Calculated properties

[r2SCAN] BaLa9Ge2S8 in R-3m: enthalpy of formation = -2.2 eV per atom
[r2SCAN+U] Gd₇Cu₁₆FeO₃₂ in P2, monoclinic: enthalpy of formation = -1.8 eV per atom
[r2SCAN] Co₂Ni₂Pt₅(001) surface in I4/mmm, tetragonal: non-dissociative H₂O adsorption energy with the r2SCAN functional = -0.28 eV
[r2SCAN] Lu₄Sc₄GaAl₇O₂₄(1-10) surface in P-1, triclinic, against: InP: semi-local DFT ionization potential (IP) = 7.43 eV, EA (semi-local DFT) = 2.04 eV
[r2SCAN] V₂S₃ (vanadium(III) sulfide) in P6₃22, hexagonal: magnetic moment = 0.2 μB/atom
[r2SCAN] KPb5AlO12 in C2/m: mass density = 7.43 g/cm³, E_hull (compound itself excluded from the hull) = 44 meV/atom, cohesive energy (E_coh) = 4.09 eV per atom
[r2SCAN+rVV10] NaSn₆Ge₂₄MoTe₃₂(100) surface in P1, triclinic: surface formation energy = 0.4 J/m2
[r2SCAN+rVV10] Ti₅Fe₂Ru₈Sn₂Si₃(10-1) surface in C2/m, monoclinic, spin polarization neglected: surface formation energy = 3.1 J/m2
[r2SCAN+rVV10] ZnAlSbTe in Pmn2₁, orthorhombic: volume per atom = 29 A^3/atom
[r2SCAN] Sr4Zr3N5 in R-3m: volume per atom = 18 A^3/atom
[HSE06] Ca₄Ti₃O₁₀ in P2₁/c, monoclinic: calculated E_g (direct) = 4.07 eV, mass density = 3.90 g/cm³, E_hull (compound itself excluded from the hull) = 18 meV/atom
[derived from HSE06, and from the study of doping limits (r2SCAN, against HSE06's band edges)] LiAuO₂ in P4₂/mmc, tetragonal: doping-limit window width = 2.57 eV